Computed values

## NiCp adsorbed on Al/Ni-terminated NiAl(110) precovered with 12.2 Al per nm², 1.64 nm² cell
rev-vdW-DF2 results
remark: this method missed its lab check on clean surfaces
ΔE<sub>f</sub> (vs. Ni(s), CH<sub>4</sub>(g), H<sub>2</sub>(g)): 4.07 eV